Simulation summary

vdW-DF-C09 run on AgY2Zn8In [Pmmm] finished: volume = 17.3 Å³/atom
PBE run on CdSiAs2 (cadmium silicon arsenide) [R3m, no. 160], +2.4% (0001) biaxial strain finished: density of states within about 0.2 eV of the Fermi level = 0.264 states/eV per atom
optB88-vdW run on hafnium platinum silicide HfPtSi [F-43m, no. 216] finished: bulk modulus = 162 GPa
PBEsol run on lutetium silver vanadium oxide LuAgV4O12 [P-1, no. 2], -1% (001) biaxial strain finished: energy relative to the unstrained cell = 0.721 meV/atom, mean in-plane stress, positive in tension = -0.740 GPa
PBEsol run on intermetallic TiTa5Ru6 [P2/m, no. 10], at 12 gigapascals finished: volume = 14.7 Å³/atom
r2SCAN run on scandium aluminum indium nitride Sc2AlIn3N6 [C2/m, no. 12], +1.12% shear, axes [100] and [010] finished: hole mass (harmonic mean over directions) = 0.496 m_e, energy relative to the unstrained cell = 0.631 meV/atom, shear stress = 1.555 GPa
PBEsol run on vanadium gallium germanide V6GaGe [Pm-3, no. 200], +1% (001) biaxial strain finished: density of states within about 0.2 eV of the Fermi level = 1.611 states/eV per atom, largest spin moment on one atom = 0.000 μB, energy relative to the unstrained cell = 1.067 meV/atom, mean in-plane stress, positive in tension = 1.619 GPa
PBE run on fluorite-type strontium fluoride finished: static permittivity = 7.6; vs expt.: static permittivity 6.6
PBE run on gallium aluminum arsenide Ga5AlAs6 [P3m1, no. 156], [1-100] axis strained uniaxially by -0.8% finished: mean transverse strain = 0.187 %
LDA run on scandium indium gallium nitride Sc2InGa2N5 [R3m, no. 160] finished: calculated band gap = 1.46 eV
r2SCAN run on CuPt-ordered Ga2AsSb [R3m] (remark: doubtful: it includes the strain energy of another functional's geometry) finished: energy of formation = -0.30 eV/atom
MACE-MPA-0 (machine-learned potential) run on gallium aluminum sulfide Ga3AlS6 [R3, no. 146] finished: volume = 18.5 Å³/atom
r2SCAN run on GeMg4O8Si [P3m1, no. 156] finished: volume = 10.7 Å³/atom
revPBE run on AsCl2KSr2 [P-6m2, no. 187] finished: calculated band gap = 0.87 eV
PBEsol run on HfO6SiZr [P3m1, no. 156] finished: volume = 9.8 Å³/atom
WC run on C2HfN2Zr3 [Cm, no. 8] finished: density of states within about 0.2 eV of the Fermi level = 0.248 states/eV per atom
PBE+U run on cesium molybdenum manganese oxide CsMoMn3O9 [P-6c2, no. 188] finished: energy of formation = -1.77 eV/atom
PBE run on titanium cobalt nickel silicide Ti4CoNi3Si4 [Pm, no. 6] finished: energy of formation = -0.83 eV/atom
PBEsol run on CoPt3Si4 [Pm], +1.5% shear strain between [010] and [001] finished: density of states within about 0.2 eV of the Fermi level = 0.264 states/eV per atom, energy relative to the unstrained cell = 1.126 meV/atom, shear stress = 1.725 GPa
PBEsol run on tungsten molybdenum nitride WMo3N4 [P-3m1, no. 164] finished: density of states within about 0.2 eV of the Fermi level = 0.432 states/eV per atom
GLLB-SC run on C2GeSi [P-4m2, no. 115], -2.25% (001) biaxial strain finished: mean electron mass = 0.31 m_e
PBEsol run on lithium tantalum niobium oxide Li2TaNbO6 [R3, no. 146], -2% (0001) biaxial strain finished: lattice constant a = 5.035 Å, lattice constant c = 13.97 Å, density = 6.233 g/cm³, mean distance to the nearest neighbour = 1.916 Å, shortest distance from Ta to its first shell of neighbours = 1.901 Å, longest distance from Ta to its first shell of neighbours = 2.078 Å
r2SCAN run on AsB3O6 [C2, no. 5], [001] axis strained uniaxially by +1% finished: volume = 10.8 Å³/atom
LDA run on Tl2ClI [Amm2], -1.5% uniaxial strain along [100] finished: volume = 31.4 Å³/atom